First-principles data

At the PBE0-D3(BJ)/SMD//B3LYP-D4 level, the cleavage of the Si–O bond by aqueous H2PO4⁻ in the Si(OSiH3)2F-OSiH3 cluster model of SiO2 (3 additional explicit H₂O, etchant at 1 mol L⁻¹, alternative pathway (associative) rather than the lowest found) (remark: this method missed its lab check) shows a largest free energy barrier at 25 °C measured from the reactants or any preceding minimum of 51.4 kJ/mol. At the PBEsol on r²SCAN+rVV10 geometries level, perovskite-phase SrTiO3 with 1 indium and 1 tantalum co-substituted for titanium in every 4 formula units (stress-free P1 cell, most stable ordering found, pseudocubic frame with a ≤ b ≤ c) (remark: not checked against measurements) shows a ⟨Z*aa⟩ of Sr of 2.51 e, a mean Born effective charge Z*bb of Sr of 2.53 e, an average c-axis Born charge of strontium of 2.61 e, a ⟨Z*aa⟩ of Ti of 6.43 e, a mean Born effective charge Z*bb of Ti of 6.45 e and an average c-axis Born charge of titanium of 5.96 e.